NaBiTiSnO6 (R3, #146), under uniaxial strain of -3% in the [11-20] direction, other dimensions fixed
functional: PBEsol
average distance from each atom to its closest neighbor: 2.026 angstrom
minimum first-shell distance around Sn: 2.008 angstrom
maximum distance from Sn to its first-shell neighbors: 2.104 angstrom

Mn7FeNi8 (Fmmm, #69), under uniaxial strain of +1% in the [100] direction, other dimensions fixed
functional: PBE
average distance from each atom to its closest neighbor: 2.518 angstrom
minimum first-shell distance around Ni: 2.508 angstrom
maximum distance from Ni to its first-shell neighbors: 3.090 angstrom